Computed values

When a substitutional I dopant in cubic diamond (C) (q = +1, defect density 1×10²⁰ cm⁻³, without phonon-carrier scattering) is calculated with HSE06 (partly with r²SCAN force constants) + T-matrix and Boltzmann transport (remark: the same calculation in r2SCAN missed its lab check on dopants that give free carriers; from a small supercell, whose images affect the defect strongly; the force constants are rough), the reduction of the lattice thermal conductivity at 300 K is 86 % and the added thermal resistivity at 300 K is 2.3 m K/kW.
We ran r²SCAN + T-matrix and Boltzmann transport on a Ca atom occupying a Si lattice site in 4H-SiC (4H polytype, quasi-cubic Si site, q = +1, spin moment 3 μB, defect density 1e20 cm⁻³, without phonon-carrier scattering, isotropic average) (remark: this method missed its lab check on dopants that give free carriers; the defect's scattering is probably a little low; leaves out scattering by the defect's spin or reorientation) and found that its reduction of the lattice thermal conductivity at 300 K is 64 % and its added thermal resistivity at 300 K is 4.1 m K/kW.